Calculated properties

| Compound | Case | Theory | Remark | Initial-state O 1s binding-energy shift (relative to its element's mean in the defect-free film) [eV] | Initial-state O 1s binding-energy shift (relative to the same atom without the defect) [eV] |
|---|---|---|---|---|---|
| InGaZnO4 quenched into the amorphous state at 270 K ps⁻¹ | O atom (bonded to 1 In, 1 Ga and 2 Zn; 3.78 Å from the defect) at an O vacancy (charge 0; the missing O was bonded to 1 In and 2 Ga; nearest metals Ga at 1.7 Å, In at 2.0 Å, Ga at 2.1 Å, Ga at 3.0 Å and Zn at 3.3 Å) | DFT (r2SCAN) | not checked against measurements; a learned potential made the glass; with the core hole its sign may differ | 0.40 | -0.36 |